First-principles data

We ran PBEsol on BiMnS<sub>2</sub>Cl [#12] (+3% (001) biaxial strain) and found that its magnetization M is 1.0 Bohr magnetons per atom. When La2FeAlO6 [C2/m] is calculated with revPBE, the magnetization M is 0.5 Bohr magnetons per atom. When NdAuPb [P63mc] is calculated with PBE, the magnetization M is 1.2 Bohr magnetons per atom. We ran PBEsol on Fe8CuNi3 [P-3m1] (at 4 GPa) and found that its magnetization M is 1.8 Bohr magnetons per atom. We ran r²SCAN on Cs2CaV4O12 [P4/mmm] and found that its magnetization M is 0.0 Bohr magnetons per atom. We ran HSE06 on AlRu<sub>2</sub>Mn [#139] and found that its magnetization M is 0.0 Bohr magnetons per atom. We ran PBEsol on CrZr<sub>2</sub>N [#194] and found that its magnetization M is 0.5 Bohr magnetons per atom. We ran AM05 on cubic strontium nickel tungstate [#225] and found that its magnetization M is 0.2 Bohr magnetons per atom. We ran PBE on a two-dimensional structure of CoBrCl and found that its magnetization M is 1.0 Bohr magnetons per atom. When PrSmO3 [P3m1] is calculated with r²SCAN, the magnetization M is 1.4 Bohr magnetons per atom. When FePt2Co [Pmmm] is calculated with LDA, the magnetization M is 1.4 Bohr magnetons per atom. We ran r²SCAN on lead ferrotantalate (Pb<sub>2</sub>FeTaO<sub>6</sub>) [#123] (remark: not the ground state) and found that its magnetization M is 0.5 Bohr magnetons per atom. We ran PBE on Mn<sub>2</sub>CuScS<sub>4</sub> [#123] (external pressure of 4 GPa) and found that its magnetization M is 0.3 Bohr magnetons per atom. We ran AM05 on Co<sub>9</sub>Fe<sub>2</sub>Mn [#123] and found that its magnetization M is 1.8 Bohr magnetons per atom. We ran WC on Ti<sub>2</sub>YLaO<sub>6</sub> [#156] (in the LaYSc<sub>2</sub>O<sub>6</sub> lattice) and found that its magnetization M is 0.2 Bohr magnetons per atom. When CuCo<sub>3</sub>Te<sub>4</sub> [#10] is calculated with PBE, the magnetization M is 0.2 Bohr magnetons per atom.